At the r²SCAN+rVV10 level, H atom adsorbed on bare InP(110) (at an adsorbate coverage of 0.68 per square nanometre) (remark: this method missed its lab check) shows a ΔE_ads (negative means binding) of -2.08 eV and a binding energy relative to ½ H2 (negative = more stable than ½ H2) of 0.26 eV.
According to r²SCAN+rVV10, MeOH adsorbed on Si(111), with one H on each top Si atom (non-dissociative adsorption, θ = 0.87 nm⁻²) (remark: not checked against measurements) has a ΔE_ads (negative means binding) of -0.19 eV.
According to r²SCAN+rVV10, Hf(OiPr)4 adsorbed on Ru(0001), with a full layer of H in fcc hollows (coverage 0.63 per nm², intact) (remark: not checked against measurements; counts from the monomer, though the vapour can be largely dimers) has a ΔE_ads (negative means binding) of -1.26 eV.
According to rev-vdW-DF2//r²SCAN+rVV10, SiH(NMe2)3 adsorbed on hydroxylated anatase TiO2(001), with 4.7 terminal OH per nm² (non-dissociative adsorption, θ = 0.78 nm⁻²) (remark: not checked against measurements; the real surface's reconstruction is left out; at best metastable, as a reacted form is lower in r2SCAN+rVV10) has a ΔE_ads (negative means binding) of -0.78 eV.
At the HSE06-D3//r²SCAN+rVV10 level, atomic O adsorbed on bare zinc-blende ZnS(110) (at an adsorbate coverage of 0.82 per square nanometre) (remark: the same calculation in r2SCAN+rVV10 missed its lab check; a bond of the surface opens) shows a ΔE_ads (negative means binding) of -2.81 eV and a binding energy relative to ½ O2 (negative = more stable than ½ O2) of -0.09 eV.
According to r²SCAN+rVV10//rev-vdW-DF2, SiF3CH3 on Ni-terminated δ-Ni2Si(100), axes b < a < c (remark: the same calculation in rev-vdW-DF2 missed its lab check) has a binding energy to the surface (negative if bound) of -0.61 eV and an E_form using CH4, SiH4, HF and H2 gases as references of -4.73 eV.
At the r²SCAN+rVV10//rev-vdW-DF2 level, CH3CH2CH2CH3 adsorbed on Mo(110) (remark: the same calculation in rev-vdW-DF2 missed its lab check) shows a binding energy to the surface (negative if bound) of -0.59 eV and a formation energy relative to CH4(g) and H2(g) of 1.62 eV.
At the rev-vdW-DF2//r²SCAN+rVV10 level, di-sec-butylamine adsorbed on hydroxylated α-Al2O3(0001), with 15.3 bridging OH per nm² (non-dissociative adsorption, θ = 0.73 nm⁻²) (remark: not checked against measurements) shows a ΔE_ads (negative means binding) of -0.81 eV.
According to ωB97M-V//r²SCAN+rVV10, Si2H6 on am-SiO2 with a surface Si-CH3 concentration of 4.1×10¹⁴ cm⁻² (non-dissociative adsorption, θ = 0.69 nm⁻²) (remark: not checked against measurements; one small patch, and a learned potential made the glass) has a ΔE_ads (negative means binding) of -0.48 eV.
At the rev-vdW-DF2//r²SCAN+rVV10 level, SiF4 adsorbed on chlorinated monoclinic HfO2(-111), with 2.3 terminal Cl and 6.9 bridging Cl per nm² (coverage 0.76 per nm², intact) (remark: not checked against measurements) shows a ΔE_ads (negative means binding) of -0.21 eV.
According to RPA@PBEsol//r²SCAN+rVV10, AlMe3 adsorbed on hydroxylated wurtzite ZnO(10-10), with 3.0 terminal OH, 3.0 bridging OH and 3.0 H2O per nm² (non-dissociative adsorption, θ = 0.75 nm⁻²) (remark: not checked against measurements; counts from the monomer, though the vapour can be largely dimers; a bond of the surface opens) has a ΔE_ads (negative means binding) of -1.30 eV.
At the RPBE level, atomic O adsorbed on bare Rh(111) (coverage 1.01 per nm²) (remark: the same calculation in r2SCAN+rVV10 missed its lab check) shows a ΔE_ads (negative means binding) of -4.64 eV and a binding energy relative to ½ O2 (negative = more stable than ½ O2) of -1.74 eV.
At the rev-vdW-DF2//r²SCAN+rVV10 level, EtNH2 adsorbed on hydroxylated monoclinic ZrO2(-111), with 4.5 bridging OH per nm² (non-dissociative adsorption, θ = 0.75 nm⁻²) (remark: not checked against measurements) shows a ΔE_ads (negative means binding) of -1.22 eV.
At the rev-vdW-DF2 level, P(OEt)3 adsorbed on bare Cu(111) (coverage 0.67 per nm², intact) (remark: the same calculation in r2SCAN+rVV10 missed its lab check) shows a ΔE_ads (negative means binding) of -1.68 eV.
According to rev-vdW-DF2, NH3 adsorbed on the Al/Sc-terminated Al3Sc(111) surface (remark: this method missed its lab check) has a binding energy to the surface (negative if bound) of -1.03 eV.